First-principles data

Ag3In3Bi2 (space group Pm), at 1.5 GPa
functional: revTPSS
remark: doubtful: it relaxed to a cell whose proportions differ from the given one's by over 8%
computed bandgap energy: 0.00 eV

SnS₂, two-dimensional (2D) nanosheet, +3% biaxial strain in its plane
functional: PBE0@PBE
computed bandgap energy: 3.22 eV

WZ AlAs, +1.5% biaxial strain in the (0001) plane
functional: DFT (r2SCAN)
computed bandgap energy: 2.01 eV
measured: unstrained AlAs (F-43m): band gap = 2.16 eV (298 K)

ScMn₆Sn₆ (space group P6/mmm), spins alternating (0001) planes
functional: LDA (VWN)
computed bandgap energy: 0.00 eV

Ge₂N₂O (space group Cmc2₁), +2% biaxial strain in the (001) plane
functional: HSE03
computed bandgap energy: 3.46 eV

Pt₃S₄Se₂ (space group P3̄m1), +3% biaxial strain in the (0001) plane, other dimensions held
functional: rev-vdW-DF2
computed bandgap energy: 0.00 eV

FeCoNi2 (space group Pmmm), on the lattice of FeCoPt2
functional: DFT (PBEsol)
computed bandgap energy: 0.00 eV

rhombohedral Al₄C₃
functional: DFT (r2SCAN)
computed bandgap energy: 1.68 eV
measured: band gap = 3.0 eV (approximate value)

SnSi₁₁ (space group C222)
functional: AM05
computed bandgap energy: 0.00 eV

PtCrO₂ (space group C2/m), -1.5% uniaxial strain along [001]
functional: DFT (PBE)
computed bandgap energy: 0.00 eV

HfNbCN (space group R3m), +4.5% biaxial strain in the (0001) plane
functional: DFT (PBEsol)
computed bandgap energy: 0.00 eV

Cu3N (space group Pm-3m), -3.6% uniaxial strain along [001]
functional: hybrid DFT (HSE06)
computed bandgap energy: 0.75 eV
measured: unstrained Cu3N (Pm-3m): band gap = 1.75 eV